Computed values

When Li11BiO8 in C2/m, No. 12 is calculated with r2SCAN meta-GGA, the calculated band gap is 2.3 eV.
We ran r2SCANh on Ra2AcSbO6 in R-3, No. 148 and found that its calculated least direct gap is 5.22 eV, its density is 8.66 g/cm³ and its energy above competing phases is -69 meV/atom.
When V3S4 in C2/m (no spin) is calculated with r2SCAN meta-GGA, the density is 4.43 g/cm³, the cohesive energy is 4.81 eV/atom and the states at Fermi level is 0.597 per eV per atom.
When Be2(BO3)Br in R-3c, No. 167 is calculated with r2SCAN meta-GGA, the calculated band gap is 5.6 eV.
When Sr6NiGaSn in Immm, No. 71 is calculated with DFT (PBE), the volume is 36 Å³/atom.
When RbBiIn2O6 in R-3, No. 148 is calculated with r2SCAN meta-GGA, the shear modulus is 24 GPa and the Young's modulus is 62 GPa.
We ran r2SCAN meta-GGA on ScNbNi2Sn2 in R3m, No. 160 and found that its magnetic moment is 0.0 μB/atom.
When Ta5Ge3B in P6_3/mcm, No. 193 is calculated with r2SCAN meta-GGA, the magnetic moment is 0.0 μB/atom.
When YbCuTeF in P4/nmm, No. 129 is calculated with r2SCAN meta-GGA, the formation energy is -2.0 eV/atom.
When NaRh6AlSi3 in P-6m2, No. 187 is calculated with r2SCAN meta-GGA, the density is 7.89 g/cm³, the energy above competing phases is 95 meV/atom, the cohesive energy is 5.38 eV/atom and the states at Fermi level is 0.61 per eV per atom.
We ran r2SCAN meta-GGA on sodium hydrogen sulfate in P1, No. 1 and found that its energy above competing phases is 24 meV/atom.
We ran r2SCAN meta-GGA on Sm5ZnBi3 in P6_3/mcm, No. 193 and found that its density is 9.38 g/cm³, its energy above competing phases is 29 meV/atom and its states at Fermi level is 0.79 per eV per atom.
When CuNi4O8 in Cm, No. 8 is calculated with r2SCAN+U (remark: the magnetic order is undecided), the largest atomic moment is 1.60 μB and the magnetisation is 0.09 T.
We ran r2SCAN+rVV10 on CsRb3AuCl3 in Pm-3m, No. 221 and found that its magnetic moment is 0.0 μB/atom.
We ran r2SCAN+rVV10 on RbAl3TeO8 in R-3m, No. 166 and found that its volume is 15 Å³/atom.
We ran r2SCAN+rVV10 on MoCl2F in C2/m, No. 12 and found that its magnetic moment is 0.0 μB/atom.
When Ba2ReO4 in I4/mmm is calculated with HSE06 hybrid DFT, the formation energy is -2.3 eV/atom.
We ran r2SCAN meta-GGA on NiTiS3 in R-3, No. 148 and found that its volume is 17 Å³/atom.
When SiN2H2 in I-42d, No. 122 is calculated with r2SCAN meta-GGA, the magnetic moment is 0.0 μB/atom.
We ran HSE06 hybrid DFT on Li2MgSn in F-43m, No. 216 and found that its calculated least direct gap is 2.12 eV.
When Ti4Al3 in P6/mmm, No. 191 is calculated with r2SCAN meta-GGA, the density is 4.00 g/cm³, the energy above competing phases is 5 meV/atom, the cohesive energy is 4.61 eV/atom and the states at Fermi level is 0.51 per eV per atom.
When LiV4O8 in I-4m2, No. 119 is calculated with r2SCAN+U (remark: the magnetic order is undecided), the magnetic moment is 0.0 μB/atom.
We ran r2SCAN meta-GGA on potassium sulphide in Fm-3m, No. 225 and found that its calculated band gap is 2.8 eV.
When ReCoNi2 in Pmmn, No. 59 (non-spin-polarized) is calculated with r2SCAN meta-GGA, the shear modulus is 115 GPa and the Young's modulus is 305 GPa.